First-principles data

La2NiCuC (P4/mmm, tetragonal) / PET-OMat-S (machine-learned potential) / elastic modulus C44 25.21 GPa / ν_VRH 0.309 / speed of sound (longitudinal, polycrystalline) 4.521 km s⁻¹ / transverse acoustic velocity v_T in polycrystalline form 2.377 km s⁻¹ / Debye temperature Θ_D from the average sound velocity 288.8 K
Nb3W4Mo (P4/mmm, tetragonal) / PET-OMat-S (machine-learned potential) / elastic modulus C44 64.58 GPa / ν_VRH 0.352 / speed of sound (longitudinal, polycrystalline) 5.016 km s⁻¹ / transverse acoustic velocity v_T in polycrystalline form 2.399 km s⁻¹ / Debye temperature Θ_D from the average sound velocity 313.5 K
InBiTe2 (R3m, rhombohedral) / PBEsol / elastic modulus C44 21.15 GPa / ν_VRH 0.289 / speed of sound (longitudinal, polycrystalline) 2.676 km s⁻¹ / transverse acoustic velocity v_T in polycrystalline form 1.459 km s⁻¹ / Debye temperature Θ_D from the average sound velocity 150.8 K
Pd3Al (I4/mmm, tetragonal) / PET-OMAD-S (machine-learned potential) / elastic modulus C44 84.57 GPa / ν_VRH 0.382
HfSn4S3Se7 (P3m1, trigonal) / PET-OMat-S+D3(BJ) (machine-learned potential) / elastic modulus C44 10.00 GPa / ν_VRH 0.257
MgBeZn4Te6 (P3m1, trigonal) / PET-OMat-S (machine-learned potential) / elastic modulus C44 16.91 GPa / ν_VRH 0.300 / speed of sound (longitudinal, polycrystalline) 3.698 km s⁻¹ / transverse acoustic velocity v_T in polycrystalline form 1.976 km s⁻¹ / Debye temperature Θ_D from the average sound velocity 213.4 K
Rb2Mg2AsSb (P4mm) / PET-OMat-S (machine-learned potential) / elastic modulus C44 10.35 GPa / ν_VRH 0.227 / speed of sound (longitudinal, polycrystalline) 3.297 km s⁻¹ / transverse acoustic velocity v_T in polycrystalline form 1.959 km s⁻¹ / Debye temperature Θ_D from the average sound velocity 202.9 K
Pb3GeO6 (R-3) / MACE-MPA-0 (machine-learned potential) / elastic modulus C44 38.71 GPa / ν_VRH 0.324 / speed of sound (longitudinal, polycrystalline) 4.334 km s⁻¹ / transverse acoustic velocity v_T in polycrystalline form 2.213 km s⁻¹ / Debye temperature Θ_D from the average sound velocity 307.2 K
LaOs2Al2B (P4/mmm) / MACE-MPA-0 (machine-learned potential) / elastic modulus C44 66.89 GPa / ν_VRH 0.269 / speed of sound (longitudinal, polycrystalline) 5.304 km s⁻¹ / transverse acoustic velocity v_T in polycrystalline form 2.981 km s⁻¹ / Debye temperature Θ_D from the average sound velocity 384.7 K
Ti4NbC4 (I4/m) / GFN1-xTB (tight binding) / elastic modulus C44 102.2 GPa / ν_VRH 0.275 / speed of sound (longitudinal, polycrystalline) 8.162 km s⁻¹ / transverse acoustic velocity v_T in polycrystalline form 4.546 km s⁻¹ / Debye temperature Θ_D from the average sound velocity 693.0 K
MoMnAl (I4mm, tetragonal) / MACE-MPA-0 (machine-learned potential) / elastic modulus C44 96.24 GPa / ν_VRH 0.319 / speed of sound (longitudinal, polycrystalline) 6.465 km s⁻¹ / transverse acoustic velocity v_T in polycrystalline form 3.335 km s⁻¹ / Debye temperature Θ_D from the average sound velocity 465.6 K
TiTaC (R3m, rhombohedral) / SevenNet-l3i5 (machine-learned potential) / elastic modulus C44 39.00 GPa / ν_VRH 0.331
CoNiGe2Si2 (R-3m, rhombohedral) / SevenNet-0 (machine-learned potential) / elastic modulus C44 19.25 GPa / ν_VRH 0.427 / speed of sound (longitudinal, polycrystalline) 5.075 km s⁻¹ / transverse acoustic velocity v_T in polycrystalline form 1.813 km s⁻¹ / Debye temperature Θ_D from the average sound velocity 253.3 K
CaCoCu2 (R3m, rhombohedral) / PET-OMat-S (machine-learned potential) / elastic modulus C44 14.07 GPa / ν_VRH 0.296 / speed of sound (longitudinal, polycrystalline) 4.443 km s⁻¹ / transverse acoustic velocity v_T in polycrystalline form 2.392 km s⁻¹ / Debye temperature Θ_D from the average sound velocity 304.6 K
ordered KAgSe0.5Te0.5 (P-6m2, hexagonal) / PET-OMAD-S (machine-learned potential) / elastic modulus C44 11.27 GPa / ν_VRH 0.264 / speed of sound (longitudinal, polycrystalline) 3.106 km s⁻¹ / transverse acoustic velocity v_T in polycrystalline form 1.760 km s⁻¹ / Debye temperature Θ_D from the average sound velocity 189.8 K
MgSmZn (P-62m, hexagonal) / PET-OMat-S (machine-learned potential) / elastic modulus C44 31.80 GPa / ν_VRH 0.359 / speed of sound (longitudinal, polycrystalline) 3.505 km s⁻¹ / transverse acoustic velocity v_T in polycrystalline form 1.645 km s⁻¹ / Debye temperature Θ_D from the average sound velocity 191.8 K
MgCuCd2Se4 (I-42m) / MACE-MPA-0 (machine-learned potential) / elastic modulus C44 21.31 GPa / frequency of the highest optical mode at Γ in the computed cell 240.0 1/cm / ν_VRH 0.347 / speed of sound (longitudinal, polycrystalline) 3.544 km s⁻¹ / transverse acoustic velocity v_T in polycrystalline form 1.716 km s⁻¹ / Debye temperature Θ_D from the average sound velocity 190.3 K
CdHgZn2Te4 (P-42m) / PET-OMAD-S (machine-learned potential) / elastic modulus C44 24.17 GPa / ν_VRH 0.324 / speed of sound (longitudinal, polycrystalline) 3.230 km s⁻¹ / transverse acoustic velocity v_T in polycrystalline form 1.648 km s⁻¹ / Debye temperature Θ_D from the average sound velocity 174.9 K
Ca3AgIn2 (P4/mmm) / MACE-MPA-0 (machine-learned potential) / elastic modulus C44 26.73 GPa / ν_VRH 0.253 / speed of sound (longitudinal, polycrystalline) 3.499 km s⁻¹ / transverse acoustic velocity v_T in polycrystalline form 2.011 km s⁻¹ / Debye temperature Θ_D from the average sound velocity 219.2 K
NaCu2PSe4 (I-42m) / PET-MAD-S 1.6+D3(BJ) (machine-learned potential) / elastic modulus C44 19.15 GPa / ν_VRH 0.372 / speed of sound (longitudinal, polycrystalline) 3.837 km s⁻¹ / transverse acoustic velocity v_T in polycrystalline form 1.730 km s⁻¹ / Debye temperature Θ_D from the average sound velocity 207.8 K
Cd3Mg3S4Te2 (P3m1, trigonal) / PET-OMat-S (machine-learned potential) / elastic modulus C44 12.53 GPa / ν_VRH 0.349 / speed of sound (longitudinal, polycrystalline) 4.065 km s⁻¹ / transverse acoustic velocity v_T in polycrystalline form 1.959 km s⁻¹ / Debye temperature Θ_D from the average sound velocity 215.9 K
half-Heusler ZrNiGe / PBEsol / elastic modulus C44 85.55 GPa / ν_VRH 0.261 / speed of sound (longitudinal, polycrystalline) 5.972 km s⁻¹ / transverse acoustic velocity v_T in polycrystalline form 3.394 km s⁻¹ / Debye temperature Θ_D from the average sound velocity 441.9 K
Ca2PdCuP2 (P-6m2, hexagonal) / MACE-MPA-0 (machine-learned potential) / elastic modulus C44 34.38 GPa / ν_VRH 0.285 / speed of sound (longitudinal, polycrystalline) 5.240 km s⁻¹ / transverse acoustic velocity v_T in polycrystalline form 2.876 km s⁻¹ / Debye temperature Θ_D from the average sound velocity 354.8 K
SrFe2F6 (P-31m, trigonal) / PET-OMat-S (machine-learned potential) (remark: doubtful: it relaxed to a cell whose proportions differ from the given one's by over 8%) / elastic modulus C44 32.93 GPa / ν_VRH 0.352 / speed of sound (longitudinal, polycrystalline) 4.867 km s⁻¹ / transverse acoustic velocity v_T in polycrystalline form 2.329 km s⁻¹ / Debye temperature Θ_D from the average sound velocity 313.9 K